Calculated properties

Calculations on Y₁₅GdO₂₄ (C2) with r2SCAN and HSE06 yield an elastic modulus c44 of 74.6 GPa, an elastic modulus c55 of 54.7 GPa, an elastic modulus c66 of 73.1 GPa, an elastic modulus c15 of -0.1 GPa, an elastic modulus c25 of -0.1 GPa and an elastic modulus c35 of 0.0 GPa.
With r²SCAN, we obtain for GaPd₂Hf₂Sb (I4̄2d) a u_rms of Sb along c at 298 K of 0.069 angstrom and a r.m.s. amplitude of thermal vibration of Sb transverse to the c-axis at T = 298 K of 0.067 angstrom.
With r2SCAN+SOC, we obtain for mobile electrons in SrSe₂ (I4/mcm) (remark: The undoped crystal's own electrons and holes change the coefficient by 10 μV/K or more up to 10¹⁸ per cm³ at 900 K, and the second set's often at heavier doping and lower temperature too. Those values hang on the gap, and on giving electrons and holes the same relaxation time. r2SCAN usually makes a gap too narrow. HSE06 gives these bands a gap of 1.47 eV) a Seebeck coefficient S at T = 300 K and doping concentration 1e+18 cm⁻³ of -579 μV/K, a Seebeck coefficient S at T = 300 K and doping concentration 1e+19 cm⁻³ of -382 μV/K, a Seebeck coefficient S at T = 300 K and doping concentration 1e+20 cm⁻³ of -197 μV/K and a Seebeck coefficient S at T = 300 K and doping concentration 1e+21 cm⁻³ of -79 μV/K.
Calculations on mobile electrons in potassium yttrium borohydride (KY(BH₄)₄) (Cmcm) with r2SCAN+SOC yield a Seebeck coefficient S at T = 600 K and doping concentration 1e+18 cm⁻³ of -691 μV/K, a Seebeck coefficient S at T = 600 K and doping concentration 1e+19 cm⁻³ of -493 μV/K, a Seebeck coefficient S at T = 600 K and doping concentration 1e+20 cm⁻³ of -296 μV/K and a Seebeck coefficient S at T = 600 K and doping concentration 1e+21 cm⁻³ of -111 μV/K.
With HSE06+SOC, we obtain for p-type conduction in Al₂CuAgS₄ (I4̄2m) a Seebeck coefficient S at T = 900 K and doping concentration 1e+18 cm⁻³ of 771 μV/K, a Seebeck coefficient S at T = 900 K and doping concentration 1e+19 cm⁻³ of 573 μV/K, a Seebeck coefficient S at T = 900 K and doping concentration 1e+20 cm⁻³ of 377 μV/K and a Seebeck coefficient S at T = 900 K and doping concentration 1e+21 cm⁻³ of 196 μV/K.
With r²SCAN, we obtain for Ca2Sb2O7 (Imma) a high-frequency relative permittivity of 3.65, an ionic part of the relative permittivity of 12.9, a refr. index of 1.91, a Δn of 0.018, a reflectance R (hν < E_g) of 0.098 and a clamped-ion polarisability of 15.7 Å³ per formula unit.
Calculations on CdInSbS (R3m) with r2SCAN+SOC (remark: The undoped crystal's own electrons and holes change the coefficient by 10 μV/K or more up to 10¹⁹ per cm³ at 300 K, up to 10¹⁹ at 600 K and up to 10²⁰ at 900 K, and the second set's often at heavier doping and lower temperature too. Those values hang on the gap, and on giving electrons and holes the same relaxation time. r2SCAN usually makes a gap too narrow. HSE06 gives these bands a gap of 0.04 eV) yield a σ_a/τ (undoped, 300 K) of 1.3 ×10¹⁸ per Ω m s, a σ_a/τ (undoped, 600 K) of 3.1 ×10¹⁸ per Ω m s, a σ_a/τ (undoped, 900 K) of 5.2 ×10¹⁸ per Ω m s, an intrinsic electrical conductivity in the c direction divided by the relaxation time at 300 K of 0.70 ×10¹⁸ per Ω m s, an intrinsic electrical conductivity in the c direction divided by the relaxation time at 600 K of 1.9 ×10¹⁸ per Ω m s and an intrinsic electrical conductivity in the c direction divided by the relaxation time at 900 K of 3.4 ×10¹⁸ per Ω m s.
Calculations on RuOCl₂ (Immm) with r2SCAN+rVV10 yield a Ru-projected mean phonon frequency of 221 cm⁻¹, an O-projected mean phonon frequency of 500 cm⁻¹ and a Cl-projected mean phonon frequency of 222 cm⁻¹.